Relaxed structures from a DFT study of these cases:
- a 2-atom Mn cluster on monolayer 1T-HfS2
- a single Mn adatom on monolayer 1T-HfS2
- a 3-atom Mn cluster on monolayer 1T-HfS2
- a 4-atom Mn cluster on monolayer 1T-HfS2
- a 5-atom Mn cluster on monolayer 1T-HfS2
- a 6-atom Mn cluster on monolayer 1T-HfS2

They can include metastable forms and reference structures, such as a clean host or a free molecule. Learned potentials proposed many of the starting structures, and made any amorphous part.

A slab (Hf16MnS32, net moment 3 μB), relaxed in r2SCAN+rVV10:
49
Lattice="14.534 0 0 7.267 12.5868 0 0 0 21.4" pbc="T T F"
S 3.634 2.114 1.987
S 7.267 2.103 1.993
S 10.902 2.1 2.006
S 14.536 2.101 1.994
S 5.44 5.26 2.006
S 9.06 5.251 1.982
S 12.745 5.25 1.982
S 16.364 5.259 2.006
S 7.262 8.4 2.006
S 10.902 8.408 1.981
S 14.546 8.397 2.003
S 18.17 8.391 2.023
S 9.072 11.539 1.976
S 12.726 11.541 1.975
S 16.35 11.537 2.006
S 19.987 11.537 2.009
Hf 10.902 6.242 3.312
Hf 1.82 3.131 3.447
Hf 5.443 3.132 3.444
Hf 9.069 3.128 3.446
Hf 12.733 3.125 3.447
Hf 7.23 6.305 3.415
Hf 14.573 6.297 3.42
Hf 5.458 9.449 3.443
Hf 9.099 9.442 3.446
Hf 12.711 9.443 3.434
Hf 16.344 9.447 3.441
Hf 7.289 12.582 3.435
Hf 10.896 12.574 3.388
Hf 14.511 12.582 3.43
Hf 18.166 12.585 3.44
Hf 18.167 6.296 3.465
S 10.898 4.222 4.846
S 1.815 1.049 4.874
S 9.077 1.047 4.875
S 12.716 1.046 4.877
S 5.448 1.051 4.868
S 3.633 4.192 4.887
S 7.264 4.195 4.862
S 14.532 4.194 4.871
S 5.461 7.344 4.895
S 9.073 7.275 4.925
S 12.72 7.288 4.918
S 16.338 7.345 4.897
S 7.282 10.485 4.895
S 14.516 10.486 4.891
S 18.166 10.492 4.883
S 10.909 10.598 4.932
Mn 10.89 8.462 5.65

A slab (Hf16MnS32, net moment 3 μB), relaxed in r2SCAN+rVV10:
49
Lattice="14.534 0 0 7.267 12.5868 0 0 0 21.4" pbc="T T F"
S 3.623 2.107 1.993
S 7.264 2.101 1.989
S 10.902 2.099 2.005
S 14.536 2.099 2.008
S 9.073 5.243 1.975
S 12.734 5.241 1.99
S 16.352 5.244 2.003
S 5.438 5.25 1.993
S 7.264 8.403 1.997
S 10.89 8.397 1.993
S 14.546 8.379 1.99
S 18.169 8.39 2.008
S 9.072 11.535 1.996
S 12.713 11.548 1.975
S 16.351 11.536 2.005
S 19.987 11.536 2.009
Hf 3.608 0.01 3.402
Hf 7.259 0.01 3.435
Hf 10.902 0.001 3.439
Hf 5.449 3.147 3.44
Hf 9.07 3.146 3.436
Hf 12.721 3.133 3.445
Hf 7.245 6.31 3.403
Hf 10.902 6.253 3.358
Hf 14.574 6.271 3.428
Hf 5.463 9.437 3.439
Hf 16.365 9.445 3.445
Hf 12.752 9.456 3.358
Hf 7.277 12.577 3.438
Hf 1.817 3.138 3.454
Hf 3.642 6.297 3.453
Hf 9.095 9.432 3.472
S 1.817 1.045 4.887
S 12.715 1.048 4.882
S 5.448 1.054 4.862
S 9.078 1.052 4.873
S 3.634 4.195 4.885
S 7.262 4.195 4.862
S 10.895 4.215 4.866
S 14.528 4.199 4.887
S 5.454 7.342 4.887
S 9.033 7.265 4.93
S 12.728 7.336 4.915
S 16.344 7.345 4.887
S 7.274 10.485 4.903
S 14.515 10.485 4.866
S 18.167 10.491 4.882
S 10.941 10.571 4.93
Mn 10.832 8.43 5.673

A slab (Hf16MnS32, net moment 3 μB), relaxed in PBEsol:
49
Lattice="14.3895 0 0 7.1948 12.4617 0 0 0 21.1873" pbc="T T F"
S 8.986 5.189 1.939
S 12.6 5.186 1.949
S 10.78 8.315 1.926
S 14.399 8.303 1.949
S 12.59 11.431 1.939
S 3.59 2.081 1.951
S 7.192 2.078 1.954
S 10.792 2.08 1.965
S 14.388 2.078 1.964
S 5.389 5.197 1.951
S 16.19 5.192 1.957
S 7.193 8.319 1.951
S 17.984 8.309 1.964
S 8.982 11.42 1.951
S 16.186 11.422 1.965
S 19.787 11.422 1.964
Hf 10.795 6.21 3.34
Hf 12.61 9.354 3.34
Hf 3.578 0.003 3.374
Hf 7.187 0.007 3.408
Hf 10.792 0.001 3.406
Hf 1.8 3.105 3.413
Hf 5.397 3.115 3.408
Hf 8.982 3.119 3.408
Hf 12.593 3.105 3.413
Hf 3.607 6.235 3.413
Hf 7.182 6.246 3.374
Hf 14.42 6.213 3.388
Hf 5.409 9.343 3.401
Hf 9.01 9.337 3.426
Hf 16.198 9.351 3.413
Hf 7.204 12.452 3.402
S 5.392 1.043 4.842
S 7.189 4.156 4.842
S 10.787 4.179 4.845
S 14.365 10.376 4.845
S 1.801 1.037 4.858
S 8.99 1.041 4.851
S 12.591 1.037 4.855
S 3.597 4.154 4.855
S 14.39 4.158 4.857
S 8.939 7.208 4.898
S 5.399 7.269 4.858
S 12.624 7.25 4.887
S 16.184 7.267 4.857
S 7.202 10.38 4.869
S 17.989 10.386 4.855
S 10.818 10.463 4.898
Mn 10.758 8.328 5.498

A slab (Hf16MnS32, net moment 3 μB), relaxed in rev-vdW-DF2:
49
Lattice="14.5171 0 0 7.2586 12.5722 0 0 0 21.3752" pbc="T T F"
S 3.621 2.101 1.977
S 7.256 2.098 1.979
S 10.887 2.095 1.991
S 14.517 2.095 1.989
S 5.436 5.243 1.976
S 9.065 5.236 1.965
S 12.712 5.236 1.974
S 16.33 5.239 1.981
S 7.257 8.393 1.979
S 10.88 8.386 1.955
S 14.523 8.374 1.974
S 18.148 8.382 1.989
S 9.063 11.52 1.979
S 12.7 11.532 1.965
S 16.331 11.525 1.992
S 19.96 11.524 1.991
Hf 3.608 0.007 3.403
Hf 7.25 0.008 3.437
Hf 10.887 0.001 3.439
Hf 1.814 3.134 3.445
Hf 5.446 3.142 3.44
Hf 9.062 3.146 3.439
Hf 12.704 3.132 3.44
Hf 3.637 6.291 3.443
Hf 7.242 6.301 3.402
Hf 10.891 6.262 3.368
Hf 14.551 6.267 3.42
Hf 5.458 9.427 3.434
Hf 12.724 9.438 3.369
Hf 16.343 9.433 3.44
Hf 7.268 12.561 3.432
Hf 9.095 9.416 3.459
S 1.814 1.048 4.892
S 12.704 1.049 4.889
S 5.441 1.053 4.875
S 9.067 1.05 4.887
S 3.628 4.191 4.888
S 7.253 4.191 4.875
S 10.884 4.212 4.879
S 14.514 4.193 4.892
S 5.443 7.333 4.892
S 9.014 7.268 4.936
S 12.734 7.316 4.921
S 16.329 7.334 4.891
S 7.271 10.471 4.903
S 14.498 10.47 4.878
S 18.145 10.476 4.889
S 10.915 10.562 4.936
Mn 10.846 8.406 5.563

A slab (Hf16Mn2S32), relaxed in r2SCAN+rVV10:
50
Lattice="14.534 0 0 7.267 12.5868 0 0 0 21.4" pbc="T T F"
S 7.308 8.39 1.937
S 20.005 11.585 1.93
S 3.633 2.108 2.032
S 7.272 2.106 2.018
S 10.925 2.13 1.993
S 14.549 2.121 2.016
S 5.448 5.237 1.994
S 12.748 5.246 2.021
S 16.337 5.236 2.028
S 9.113 5.253 1.993
S 10.925 8.388 1.988
S 14.517 8.363 2.009
S 18.142 8.371 1.956
S 12.721 11.536 2.019
S 16.365 11.543 2.008
S 9.104 11.554 1.977
Hf 19.969 9.454 3.232
Hf 14.533 0.028 3.407
Hf 10.908 0.056 3.408
Hf 7.269 6.26 3.368
Hf 10.938 6.269 3.426
Hf 18.127 6.259 3.411
Hf 9.097 9.446 3.377
Hf 16.292 9.423 3.39
Hf 10.892 12.581 3.442
Hf 7.27 0.005 3.454
Hf 1.814 3.127 3.488
Hf 5.457 3.134 3.467
Hf 12.713 3.142 3.487
Hf 9.09 3.151 3.459
Hf 14.52 6.28 3.507
Hf 12.695 9.44 3.453
S 1.797 1.023 4.902
S 5.449 1.042 4.899
S 9.091 1.045 4.884
S 12.714 1.019 4.896
S 3.636 4.218 4.899
S 7.263 4.228 4.887
S 10.891 4.198 4.908
S 14.533 4.187 4.934
S 9.092 7.328 4.909
S 12.7 7.341 4.912
S 5.468 7.396 4.867
S 16.376 7.358 4.891
S 7.212 10.455 4.87
S 10.863 10.47 4.889
S 14.538 10.475 4.879
S 18.172 10.49 4.857
Mn 7.467 8.36 6.302
Mn 19.663 9.431 6.425

A slab (Hf16Mn2S32), relaxed in r2SCAN+rVV10:
50
Lattice="14.534 0 0 7.267 12.5868 0 0 0 21.4" pbc="T T F"
S 3.671 2.092 1.939
S 16.367 5.288 1.935
S 7.293 2.091 1.985
S 10.885 2.07 2.012
S 14.507 2.078 1.958
S 9.09 5.241 2.018
S 12.731 5.245 2.013
S 5.47 5.261 1.971
S 7.266 8.402 2.027
S 10.905 8.397 2.018
S 14.554 8.423 1.999
S 18.179 8.416 2.011
S 9.081 11.529 1.993
S 12.744 11.544 1.998
S 16.376 11.538 2.023
S 19.966 11.527 2.022
Hf 16.333 3.157 3.241
Hf 5.465 3.149 3.363
Hf 12.658 3.127 3.397
Hf 7.261 6.289 3.437
Hf 14.542 6.345 3.413
Hf 18.166 6.326 3.398
Hf 10.895 12.562 3.383
Hf 14.564 12.564 3.431
Hf 21.764 12.552 3.41
Hf 9.061 3.146 3.455
Hf 10.904 6.298 3.458
Hf 5.45 9.424 3.481
Hf 9.091 9.431 3.464
Hf 12.72 9.448 3.459
Hf 16.345 9.437 3.484
Hf 18.153 12.573 3.504
S 5.458 1.041 4.909
S 1.832 1.092 4.869
S 9.07 1.05 4.913
S 12.744 1.063 4.893
S 3.591 4.166 4.867
S 7.229 4.179 4.883
S 10.907 4.183 4.884
S 14.539 4.199 4.866
S 5.434 7.317 4.895
S 9.083 7.338 4.896
S 12.727 7.34 4.886
S 16.352 7.315 4.893
S 7.273 10.511 4.899
S 10.896 10.519 4.89
S 14.527 10.492 4.908
S 18.169 10.481 4.928
Mn 3.91 2.137 6.338
Mn 16.08 3.134 6.365

A slab (Hf16Mn2S32, net moment 4 μB), relaxed in r2SCAN+rVV10:
50
Lattice="14.534 0 0 7.267 12.5868 0 0 0 21.4" pbc="T T F"
S 9.083 5.289 1.901
S 3.632 2.086 1.998
S 7.272 2.09 1.974
S 10.895 2.09 1.974
S 14.536 2.086 1.997
S 16.351 5.25 1.992
S 5.449 5.258 1.985
S 12.717 5.258 1.984
S 7.264 8.391 2.01
S 10.903 8.391 2.01
S 14.529 8.402 2.019
S 18.171 8.402 2.019
S 9.084 11.524 2.022
S 12.694 11.524 2.001
S 20.007 11.524 2
S 16.351 11.558 2.024
Hf 9.084 3.255 3.329
Hf 5.46 3.164 3.385
Hf 12.71 3.161 3.384
Hf 16.352 3.157 3.425
Hf 3.641 6.286 3.429
Hf 14.526 6.285 3.429
Hf 9.083 9.405 3.441
Hf 14.472 12.576 3.387
Hf 18.229 12.575 3.386
Hf 7.291 6.281 3.453
Hf 10.878 6.283 3.45
Hf 5.469 9.413 3.465
Hf 12.698 9.414 3.467
Hf 16.35 9.439 3.459
Hf 7.283 12.583 3.46
Hf 10.885 12.584 3.461
S 1.817 1.061 4.891
S 5.457 1.052 4.866
S 9.085 1.068 4.888
S 12.711 1.052 4.865
S 7.193 4.143 4.934
S 10.975 4.142 4.934
S 3.633 4.192 4.861
S 14.534 4.192 4.86
S 5.46 7.324 4.898
S 12.707 7.323 4.897
S 16.351 7.338 4.874
S 7.267 10.49 4.894
S 10.9 10.49 4.895
S 14.528 10.512 4.875
S 18.173 10.511 4.874
S 9.084 7.384 4.954
Mn 9.083 5.195 5.54
Mn 9.091 2.823 6.514

A slab (Hf16Mn2S32, net moment 1 μB), relaxed in r2SCAN+rVV10:
50
Lattice="14.534 0 0 7.267 12.5868 0 0 0 21.4" pbc="T T F"
S 7.302 8.368 1.938
S 18.125 8.369 1.927
S 19.982 11.585 1.931
S 3.628 2.102 2.026
S 7.27 2.103 2.026
S 10.912 2.131 2.004
S 14.534 2.117 2.016
S 5.443 5.232 1.991
S 9.102 5.242 1.999
S 12.735 5.233 2.018
S 16.332 5.232 2.01
S 10.912 8.375 1.997
S 14.509 8.364 2
S 12.713 11.533 2.024
S 16.353 11.537 2.013
S 9.089 11.552 1.992
Hf 19.974 9.447 3.206
Hf 14.537 0.042 3.413
Hf 10.902 0.057 3.4
Hf 7.27 6.259 3.378
Hf 10.952 6.266 3.431
Hf 18.13 6.269 3.403
Hf 16.301 9.409 3.396
Hf 9.113 9.456 3.375
Hf 3.636 0.006 3.461
Hf 7.266 0 3.454
Hf 1.823 3.144 3.483
Hf 5.446 3.143 3.461
Hf 9.083 3.154 3.467
Hf 12.726 3.15 3.493
Hf 14.535 6.286 3.491
Hf 12.711 9.438 3.466
S 18.191 10.471 4.844
S 1.801 1.03 4.903
S 5.454 1.048 4.905
S 9.101 1.043 4.889
S 12.717 1.02 4.894
S 3.643 4.221 4.9
S 7.266 4.231 4.896
S 10.898 4.204 4.913
S 14.541 4.193 4.932
S 9.099 7.335 4.912
S 12.711 7.342 4.912
S 5.452 7.41 4.863
S 16.378 7.357 4.892
S 7.212 10.449 4.861
S 10.87 10.474 4.892
S 14.547 10.478 4.886
Mn 7.422 8.325 6.279
Mn 19.705 9.519 6.497

A slab (Hf16Mn2S32, net moment 2 μB), relaxed in r2SCAN+rVV10:
50
Lattice="14.534 0 0 7.267 12.5868 0 0 0 21.4" pbc="T T F"
S 3.633 2.098 2.001
S 7.258 2.103 1.992
S 10.896 2.091 1.974
S 14.543 2.09 1.988
S 5.451 5.245 2.011
S 16.363 5.24 1.986
S 9.079 5.263 1.992
S 12.706 5.251 1.984
S 7.267 8.391 2.015
S 10.883 8.385 1.994
S 14.536 8.399 1.974
S 18.169 8.391 2.011
S 9.084 11.537 2.011
S 12.707 11.543 1.993
S 16.349 11.539 1.995
S 19.985 11.537 2.011
Hf 7.267 0.001 3.439
Hf 10.889 0.005 3.437
Hf 1.844 3.131 3.418
Hf 12.719 3.127 3.37
Hf 5.458 3.151 3.449
Hf 9.074 3.167 3.397
Hf 3.642 6.296 3.445
Hf 7.282 6.29 3.441
Hf 14.553 6.302 3.368
Hf 9.095 9.427 3.441
Hf 12.695 9.44 3.399
Hf 16.341 9.446 3.438
Hf 7.269 12.578 3.445
Hf 10.901 12.578 3.449
Hf 10.924 6.279 3.469
Hf 5.45 9.44 3.45
S 5.45 1.049 4.883
S 1.812 1.057 4.885
S 9.079 1.053 4.864
S 12.712 1.073 4.873
S 10.86 4.132 4.917
S 3.624 4.196 4.884
S 7.274 4.194 4.885
S 14.54 4.194 4.908
S 5.449 7.341 4.887
S 9.096 7.335 4.905
S 16.327 7.334 4.871
S 12.754 7.408 4.919
S 7.268 10.491 4.887
S 10.905 10.484 4.885
S 14.528 10.491 4.863
S 18.159 10.493 4.879
Mn 12.654 5.283 5.797
Mn 12.604 5.019 8.358

A slab (Hf16Mn2S32, net moment 2 μB), relaxed in r2SCAN+rVV10:
50
Lattice="14.534 0 0 7.267 12.5868 0 0 0 21.4" pbc="T T F"
S 3.631 2.096 2.011
S 7.254 2.092 1.984
S 10.913 2.105 1.99
S 14.537 2.116 1.997
S 5.448 5.245 2.006
S 12.734 5.238 1.997
S 16.349 5.244 2.015
S 9.084 5.253 1.972
S 7.272 8.394 1.992
S 10.91 8.396 1.997
S 14.531 8.39 2.011
S 18.167 8.389 2.006
S 9.093 11.544 1.997
S 12.716 11.537 2.003
S 16.34 11.53 1.984
S 19.992 11.534 1.973
Hf 0.012 0.021 3.402
Hf 5.44 3.15 3.44
Hf 16.334 3.144 3.442
Hf 9.061 3.156 3.365
Hf 3.634 6.293 3.447
Hf 7.277 6.302 3.432
Hf 10.924 6.293 3.402
Hf 14.523 6.28 3.442
Hf 5.463 9.444 3.432
Hf 9.084 9.44 3.444
Hf 16.349 9.43 3.44
Hf 14.503 12.569 3.416
Hf 18.165 12.562 3.365
Hf 3.624 0.004 3.453
Hf 12.694 3.133 3.478
Hf 12.717 9.43 3.453
S 1.81 1.048 4.888
S 9.082 1.048 4.902
S 12.755 0.982 4.92
S 5.462 1.051 4.885
S 3.637 4.195 4.885
S 7.288 4.19 4.867
S 14.524 4.19 4.909
S 10.861 4.262 4.92
S 5.459 7.347 4.875
S 9.087 7.343 4.864
S 12.713 7.337 4.888
S 16.352 7.345 4.885
S 7.269 10.491 4.864
S 10.901 10.489 4.888
S 14.541 10.498 4.885
S 18.173 10.51 4.867
Mn 10.978 2.142 5.812
Mn 10.362 1.782 8.298

A slab (Hf16Mn2S32, net moment 2 μB), relaxed in PBEsol:
50
Lattice="14.3895 0 0 7.1948 12.4617 0 0 0 21.1873" pbc="T T F"
S 7.244 8.28 1.817
S 10.797 2.125 1.932
S 12.618 5.177 1.946
S 14.351 8.28 1.932
S 17.983 8.28 1.91
S 16.177 11.43 1.928
S 19.808 11.44 1.91
S 3.602 2.075 1.995
S 7.184 2.094 1.971
S 14.402 2.078 1.969
S 5.415 5.22 2.008
S 9.002 5.196 1.951
S 16.194 5.181 1.969
S 10.794 8.299 1.951
S 8.979 11.393 2.008
S 12.571 11.424 1.971
Hf 5.465 9.307 3.24
Hf 10.795 0.048 3.302
Hf 16.148 9.32 3.303
Hf 7.178 0.01 3.41
Hf 14.388 0.036 3.371
Hf 1.817 3.104 3.438
Hf 5.406 3.139 3.431
Hf 8.986 3.14 3.416
Hf 12.582 3.141 3.425
Hf 10.788 6.233 3.379
Hf 14.363 6.226 3.425
Hf 17.955 6.214 3.371
Hf 7.253 6.285 3.42
Hf 8.976 9.27 3.42
Hf 12.566 9.34 3.416
Hf 10.776 12.441 3.431
S 9.012 1.035 4.817
S 12.571 1.013 4.831
S 16.201 7.299 4.831
S 14.401 10.37 4.817
S 17.902 10.434 4.806
S 1.785 1.034 4.877
S 5.399 1.037 4.867
S 10.805 4.135 4.863
S 3.594 4.168 4.877
S 7.208 4.184 4.873
S 14.389 4.154 4.87
S 9.14 7.185 4.92
S 12.613 7.268 4.864
S 10.773 10.358 4.873
S 5.337 7.299 4.993
S 7.139 10.421 4.992
Mn 7.308 8.242 5.359
Mn 19.614 9.445 5.851

A slab (Hf16Mn2S32, net moment 2 μB), relaxed in rev-vdW-DF2:
50
Lattice="14.5171 0 0 7.2586 12.5722 0 0 0 21.3752" pbc="T T F"
S 7.303 8.356 1.854
S 18.144 8.358 1.94
S 19.98 11.538 1.94
S 3.638 2.092 2.02
S 7.246 2.112 2.001
S 10.891 2.139 1.955
S 14.53 2.095 1.992
S 9.078 5.243 1.976
S 12.73 5.224 1.967
S 16.338 5.228 1.99
S 5.463 5.267 2.033
S 10.886 8.376 1.977
S 14.48 8.356 1.955
S 9.058 11.494 2.034
S 12.682 11.527 2.002
S 16.32 11.531 1.957
Hf 10.891 0.05 3.334
Hf 5.512 9.389 3.288
Hf 16.29 9.401 3.334
Hf 7.243 0.009 3.445
Hf 14.516 0.026 3.399
Hf 9.065 3.17 3.446
Hf 12.699 3.163 3.447
Hf 10.889 6.286 3.397
Hf 14.499 6.279 3.447
Hf 18.122 6.274 3.398
Hf 12.675 9.422 3.447
Hf 1.834 3.133 3.461
Hf 5.454 3.167 3.467
Hf 7.317 6.345 3.455
Hf 9.051 9.349 3.457
Hf 10.872 12.553 3.466
S 18.056 10.528 4.843
S 1.799 1.046 4.909
S 5.446 1.046 4.905
S 9.09 1.048 4.854
S 12.682 1.027 4.863
S 3.623 4.205 4.909
S 7.274 4.219 4.91
S 10.902 4.175 4.888
S 14.517 4.19 4.898
S 12.724 7.329 4.889
S 16.341 7.362 4.863
S 10.871 10.451 4.91
S 14.526 10.462 4.854
S 9.224 7.245 4.959
S 5.375 7.351 5.026
S 7.209 10.526 5.026
Mn 7.37 8.316 5.409
Mn 19.784 9.529 5.928

A slab (Hf16Mn2S32, net moment 4 μB), relaxed in PBEsol:
50
Lattice="14.3895 0 0 7.1948 12.4617 0 0 0 21.1873" pbc="T T F"
S 10.792 2.126 1.811
S 3.597 2.082 1.95
S 7.186 2.085 1.938
S 14.397 2.085 1.939
S 16.187 11.42 1.936
S 19.787 11.42 1.937
S 5.399 5.207 1.979
S 8.991 5.196 1.964
S 12.594 5.195 1.964
S 16.185 5.207 1.98
S 7.219 8.294 1.967
S 10.792 8.292 1.983
S 14.365 8.294 1.967
S 17.987 8.331 1.987
S 8.993 11.412 1.958
S 12.591 11.411 1.957
Hf 10.792 0.131 3.272
Hf 3.598 0.009 3.39
Hf 7.196 0.014 3.367
Hf 14.387 0.014 3.369
Hf 5.405 3.109 3.395
Hf 9.015 3.099 3.396
Hf 12.569 3.099 3.396
Hf 16.179 3.108 3.395
Hf 3.597 6.228 3.433
Hf 7.214 6.207 3.435
Hf 10.792 6.194 3.413
Hf 14.371 6.208 3.436
Hf 5.451 9.339 3.361
Hf 9.01 9.342 3.432
Hf 12.575 9.343 3.433
Hf 16.134 9.34 3.36
S 1.803 1.037 4.841
S 5.392 1.037 4.841
S 7.19 10.388 4.848
S 14.395 10.389 4.847
S 8.926 0.99 4.9
S 12.657 0.991 4.9
S 3.597 4.147 4.851
S 7.214 4.126 4.865
S 14.371 4.126 4.865
S 10.791 4.169 4.893
S 5.403 7.292 4.853
S 8.996 7.267 4.874
S 12.588 7.267 4.875
S 16.181 7.292 4.853
S 10.792 10.4 4.869
S 17.986 10.4 4.867
Mn 10.792 2.016 5.379
Mn 17.985 12.268 6.252

A slab (Hf16Mn2S32, net moment 2 μB), relaxed in rev-vdW-DF2:
50
Lattice="14.5171 0 0 7.2586 12.5722 0 0 0 21.3752" pbc="T T F"
S 10.899 2.103 1.949
S 3.63 2.096 1.995
S 7.245 2.097 1.968
S 14.524 2.114 1.975
S 5.441 5.239 1.997
S 9.069 5.247 1.96
S 12.72 5.234 1.977
S 16.333 5.239 2.001
S 7.261 8.383 1.982
S 10.896 8.38 1.979
S 14.518 8.381 1.995
S 18.145 8.379 1.997
S 9.076 11.532 1.978
S 12.704 11.525 1.984
S 16.325 11.512 1.967
S 19.967 11.516 1.959
Hf 3.622 0.005 3.445
Hf 14.516 0.02 3.399
Hf 5.44 3.145 3.442
Hf 9.069 3.143 3.378
Hf 16.315 3.139 3.436
Hf 7.268 6.289 3.435
Hf 10.904 6.277 3.4
Hf 14.505 6.273 3.436
Hf 5.451 9.435 3.434
Hf 9.071 9.429 3.436
Hf 12.704 9.421 3.446
Hf 16.332 9.424 3.442
Hf 14.504 12.565 3.406
Hf 18.145 12.569 3.372
Hf 12.675 3.125 3.462
Hf 3.63 6.286 3.454
S 1.807 1.044 4.893
S 5.453 1.045 4.889
S 9.056 1.037 4.908
S 12.737 0.996 4.919
S 3.63 4.186 4.895
S 7.286 4.18 4.882
S 10.861 4.245 4.922
S 14.501 4.181 4.91
S 5.454 7.34 4.889
S 9.08 7.334 4.874
S 12.696 7.329 4.893
S 16.328 7.337 4.896
S 7.262 10.482 4.874
S 10.887 10.476 4.89
S 14.52 10.486 4.889
S 18.151 10.508 4.881
Mn 10.915 2.11 5.649
Mn 10.989 1.99 8.021

A slab (Hf16Mn3S32, net moment 3 μB), relaxed in r2SCAN+rVV10:
51
Lattice="14.534 0 0 7.267 12.5868 0 0 0 21.4" pbc="T T F"
S 12.687 11.505 1.914
S 3.599 2.096 1.951
S 7.285 2.094 1.974
S 10.907 2.098 1.982
S 14.527 2.083 2.014
S 5.482 5.266 1.989
S 9.085 5.278 2.01
S 12.702 5.255 2.034
S 16.346 5.25 1.993
S 7.292 8.408 2.037
S 10.899 8.391 2.036
S 14.515 8.386 1.997
S 18.2 8.4 1.983
S 9.078 11.518 2.012
S 16.346 11.547 1.962
S 20.028 11.512 1.979
Hf 5.409 3.136 3.332
Hf 9.102 3.193 3.333
Hf 14.439 12.535 3.344
Hf 18.231 12.527 3.328
Hf 1.815 3.144 3.424
Hf 14.537 6.307 3.443
Hf 18.157 6.286 3.423
Hf 7.262 6.363 3.45
Hf 16.364 9.422 3.36
Hf 10.909 12.566 3.417
Hf 0.034 -0.001 3.478
Hf 12.729 3.146 3.461
Hf 10.919 6.32 3.497
Hf 5.462 9.433 3.483
Hf 9.119 9.465 3.491
Hf 12.703 9.463 3.457
S 9.072 1.022 4.882
S 12.678 1.025 4.864
S 1.837 1.052 4.894
S 5.388 1.149 4.895
S 3.644 4.189 4.854
S 7.267 4.173 4.909
S 10.863 4.163 4.882
S 14.534 4.192 4.882
S 5.438 7.329 4.904
S 9.072 7.331 4.923
S 16.363 7.349 4.865
S 12.729 7.363 4.922
S 14.633 10.446 4.944
S 7.254 10.496 4.923
S 18.147 10.512 4.866
S 10.868 10.488 4.982
Mn 12.787 11.59 5.619
Mn 7.228 2.144 6.212
Mn 15.282 12.253 6.643

A slab (Hf16Mn3S32, net moment 3 μB), relaxed in r2SCAN+rVV10:
51
Lattice="14.534 0 0 7.267 12.5868 0 0 0 21.4" pbc="T T F"
S 5.413 5.207 1.934
S 9.149 5.187 1.904
S 7.275 8.461 1.891
S 19.985 11.603 1.926
S 10.923 2.095 2.046
S 14.54 2.102 2.047
S 12.747 5.194 2.012
S 16.304 5.203 1.987
S 10.901 8.39 1.986
S 14.539 8.385 2.011
S 18.172 8.411 1.967
S 9.097 11.588 1.992
S 12.722 11.566 2.034
S 16.352 11.574 2.019
S 3.615 2.099 2.052
S 7.276 2.127 2.08
Hf 7.308 6.303 3.084
Hf 18.071 6.282 3.32
Hf 10.959 6.253 3.381
Hf 12.72 9.446 3.421
Hf 9.07 9.489 3.362
Hf 16.375 9.466 3.41
Hf 19.973 9.573 3.368
Hf 5.397 3.117 3.462
Hf 9.154 3.093 3.467
Hf 12.727 3.081 3.508
Hf 16.309 3.11 3.518
Hf 14.518 6.296 3.464
Hf 10.882 12.569 3.487
Hf 14.556 12.572 3.485
Hf 18.208 12.557 3.508
Hf 21.764 12.573 3.469
S 5.49 7.336 4.765
S 9.029 7.3 4.791
S 1.798 1.026 4.948
S 5.443 1.069 4.916
S 9.092 1.052 4.945
S 10.884 4.226 4.906
S 14.535 4.205 4.933
S 3.639 4.252 4.873
S 7.27 4.317 4.87
S 12.689 7.334 4.879
S 16.376 7.323 4.856
S 7.354 10.428 4.944
S 10.883 10.458 4.877
S 14.525 10.471 4.888
S 12.721 1.071 5.03
S 18.096 10.416 4.96
Mn 19.989 11.442 5.631
Mn 7.27 6.345 6.252
Mn 6.087 8.818 6.673

A slab (Hf16Mn3S32, net moment 3 μB), relaxed in r2SCAN+rVV10:
51
Lattice="14.534 0 0 7.267 12.5868 0 0 0 21.4" pbc="T T F"
S 16.356 5.217 1.942
S 3.646 2.1 2.004
S 7.279 2.11 2.016
S 10.886 2.108 2.015
S 14.526 2.1 2.001
S 5.471 5.243 1.998
S 9.083 5.24 2.031
S 12.699 5.246 1.993
S 7.278 8.378 2.003
S 10.892 8.38 2.003
S 14.521 8.406 1.965
S 18.182 8.399 1.967
S 9.086 11.533 2.011
S 16.348 11.545 1.984
S 19.983 11.548 1.983
S 12.72 11.551 1.986
Hf 3.634 0.009 3.444
Hf 7.276 0.019 3.418
Hf 10.883 0.011 3.414
Hf 14.528 0.006 3.438
Hf 12.724 3.154 3.448
Hf 16.351 3.155 3.425
Hf 10.892 6.279 3.446
Hf 14.558 6.292 3.368
Hf 18.154 6.285 3.381
Hf 5.455 9.45 3.375
Hf 16.357 9.424 3.394
Hf 12.712 9.455 3.373
Hf 9.082 3.135 3.49
Hf 5.443 3.153 3.458
Hf 7.272 6.279 3.451
Hf 9.082 9.44 3.452
S 5.454 1.04 4.883
S 9.083 1.026 4.903
S 12.711 1.043 4.874
S 1.813 1.053 4.874
S 3.62 4.216 4.879
S 7.256 4.2 4.911
S 10.911 4.2 4.904
S 14.54 4.218 4.869
S 9.085 7.344 4.892
S 12.717 7.347 4.92
S 16.346 7.267 4.895
S 5.45 7.35 4.927
S 7.244 10.481 4.873
S 10.923 10.479 4.873
S 14.537 10.494 4.915
S 18.172 10.5 4.913
Mn 14.55 8.394 6.038
Mn 18.139 8.399 6.009
Mn 16.364 8.581 8.011
